First-principles data

crystal, symmetry, functional, remark, result
TaTc3, Fm-3m, r²SCAN, -, magnetization M 0.0 Bohr magnetons per atom
monoclinic MgAlF5, "C2/c, #15", r2SCAN+rVV10, without LO-TO splitting, highest phonon wavenumber at q = 0 (without LO–TO splitting) 762 cm^-1